Task: estimate the r2SCAN result for monoclinic HfMo2O5 (#15).
Answer: calculated bandgap 0.98 eV

Q: What does r2SCAN give for hexagonal TiWC2 (#194)?
A: The crystal density is 10.42 g/cm3, the E_compound − E_competing phases is 15 meV atom⁻¹, the cohesive energy E_c is 7.57 eV/atom and the density of states at the Fermi energy is 0.08 per eV per atom.

Task: estimate the r2SCAN+U result for monoclinic Cr2P2O7 (#12).
Answer: ΔH_f -2.33 eV/atom

Task: estimate the r2SCAN+rVV10 result for rhombohedral Cu2MnV3S8 (#166).
Answer: cell volume per atom 16.9 Å³/atom

Task: estimate the r2SCAN+rVV10 result for orthorhombic HgInBiTe (#65).
Answer: cell volume per atom 38.7 Å³/atom

Q: What does r2SCAN give for tetragonal Fe3Al4Ge (#129)?
A: The maximum local magnetic moment is 1.17 μB, the volume magnetization μ_0M is 0.00 T, the magnitude of the spin polarisation of the Fermi-level density of states is 0.00 % and the FM stabilisation energy against the most favourable competing order is -34 meV per magnetic atom.

Task: estimate the r2SCAN+rVV10 result for Zr5O2N4I4 (Pmm2).
Answer: magnetic moment per atom 0.00 μ_B/atom

Task: estimate the r2SCAN result for cubic Pd8Be7 (#221).
Answer: shear modulus 83.5 GPa and Young's modulus 217 GPa

Task: estimate the derived from DFT (r2SCAN) result for rhombohedral PtS (#167).
Answer: r2SCAN mean-field band gap underlying one-shot GW 1.02 eV

Task: estimate the PBEsol result for triclinic Be2B6O11 (#2).
Answer: crystal density 3.18 g/cm3 and E_compound − E_competing phases 27 meV atom⁻¹

Q: What does r2SCAN give for monoclinic Bi2SnS5 (#12)?
A: The magnetic moment per atom is 0.00 μ_B/atom.

Task: estimate the r2SCAN result for trigonal Fe5Sn (#164).
Answer: magnetic moment per atom 2.18 μ_B/atom

Q: What does r2SCAN give for tetragonal Er2MoO5 (#84)?
A: The crystal density is 8.20 g/cm3 and the E_compound − E_competing phases is 60 meV atom⁻¹.

Q: What does r2SCAN give for orthorhombic NiPd11Tl4H3 (#47)?
A: The ΔH_f is -0.22 eV/atom.

Task: estimate the r2SCAN result for triclinic BaIrO5 (#2).
Answer: ΔH_f -1.29 eV/atom

Q: What does r2SCAN+rVV10 give for cubic LaBi3O6 (#206)?
A: The crystal density is 8.28 g/cm3, the E_compound − E_competing phases is 108 meV atom⁻¹ and the cohesive energy E_c is 4.77 eV/atom.